| Formula | Space group | System | Functional | Remark | ΔE<sub>sub</sub> [eV] |
|---|---|---|---|---|---|
| NbMoCr4 | F-43m | W substituting for Mo, 1 in 4 | GAM | - | -0.13 |
| Hf3O | P6322 | F substituting for O, 1 in 6 | DFT-PBEsol | - | 2.29 |
| InSc<sub>2</sub>Se | #166 | Sn on the In site, 1 out of 7 | MS-B86bl | doubtful: it includes the strain energy of another functional's geometry | -0.46 |
| rock-salt InP | Fm-3m | Pd substituting for In, 1 in 16 | MACE-MPA-0 (machine-learned potential) | - | -0.26 |
| PtRh<sub>3</sub>Y<sub>4</sub> | #123 | Pd on the Pt site, 1 out of 4 | r2SCAN+SOC | doubtful: it includes the strain energy of another functional's geometry | 0.67 |
| CaCu4As2 | R-3m | Hg substituting for Cu (next to 4 As and 6 Cu), 1 in 16 | DFT-r2SCAN | doubtful | 1.29 |
| RhTi<sub>2</sub> | #139 | Sb on the Ti site, 1 out of 18 | rMS-RPBEl | doubtful: it includes the strain energy of another functional's geometry | -0.01 |
| ScO2 | C2/m | Mg substituting for Sc, 1 in 8 | DFT-PBEsol | - | 4.36 |
| Pt<sub>2</sub>Ca<sub>5</sub> | #2 | Y on the Ca site (10-fold site), 1 out of 20 | vdW-DF3-opt2 | doubtful: it includes the strain energy of another functional's geometry | 0.06 |
| Te | #152 | substitutional Cu, 1 out of 27 | DFT-PBEsol | - | 0.57 |
| RuTa<sub>2</sub>Si<sub>2</sub> | #12 | Ag on the Ru site, 1 out of 6 | MS-PBEl | doubtful: it includes the strain energy of another functional's geometry | 3.22 |
| V6GeSb | Pm-3 | Si substituting for Sb, 1 in 4 | DFT (LDA) | doubtful: it includes the strain energy of another functional's geometry | -1.10 |
| SnAg<sub>3</sub>Se<sub>4</sub> | #121 | Cd on the Ag site (site 2 of 2), 1 out of 12 | MACE-MPA-0 (machine-learned potential) | - | -1.37 |
| Al3B2P5 | R3m | Pb substituting for Al (site 2 of 3), 1 in 9 | PET-OMAD-S (machine-learned potential) | - | 2.60 |
| CuKS | #62 | Ni on the Cu site, 1 out of 8 | DFT-HSE06 | - | -0.05 |
| Y<sub>4</sub>AsSe<sub>3</sub> | #139 | P on the Se site (site 1 of 2), 1 out of 12 | SOGGA11 | doubtful: it includes the strain energy of another functional's geometry | -0.13 |
| Ti2Ni2Zn3 | R-3m | Mn substituting for Ni, 1 in 8 | DFT-PBEsol | - | 1.11 |
| zinc-blende GaN | - | Sb on the Ga site, 1 out of 16 | DFT-HSE06 | doubtful: it includes the strain energy of another functional's geometry | 5.23 |
| Zn<sub>3</sub>LaN<sub>3</sub> | #194 | Al on the Zn site (4-fold site), 1 out of 18 | DFT-PBEsol | - | -1.53 |
| Y3PdAg2 | P4/mmm | Au substituting for Pd, 1 in 4 | mBEEF | doubtful: it includes the strain energy of another functional's geometry | -0.17 |
| NiPt<sub>3</sub>La<sub>2</sub>Si<sub>4</sub> | #21 | As on the Si site (site 2 of 3), 1 out of 12 | BEEF-vdW | doubtful: it includes the strain energy of another functional's geometry | 0.58 |
| V<sub>2</sub>Ti<sub>2</sub>GeSi | #99 | W on the vanadium site, 1 out of 8 | MS1 | doubtful: it includes the strain energy of another functional's geometry | 0.53 |
| Al<sub>2</sub>TaTi<sub>4</sub>C<sub>3</sub> | #160 | Cl on the C site (site 3 of 3), 1 out of 12 | DFT-PBEsol | - | 1.08 |
| Ti<sub>8</sub>CN<sub>3</sub> | #115 | S on the N site (site 1 of 2), 1 out of 6 | DFT-r2SCAN | - | 2.43 |